DFT results

hafnium zirconium titanium nitride Hf2Zr3TiN6 [C2/m, No. 12], Sc on the Hf site, on 1 of 6 sublattice sites
functional: PBEsol+DMFT
maximum long-time d-shell magnetic moment in the paramagnetic phase: 0.125 μ_B
instantaneous d-shell moment (maximum over sites): 1.425 μ_B

Ba2Sr2HfSnS8 [Pm]
functional: PBEsol
cell volume per atom: 27.6 A^3/atom